Simulation summary

compound & case & functional & remark & log10 θ$_{eq}$ of the intact molecule at 250 °C, neglecting reactions \\
\hline
amorphous SiO$_{2}$ surface bearing 4.1 OH groups per nm² & MoCl5 adsorbed, 1.45 nm² supercell, gas pressure 10 Pa & transition-state theory on optB88-vdW//r²SCAN+rVV10 & not checked against measurements; one patch of a glass that a learned potential made; the slab has a lower form & -3.2 \\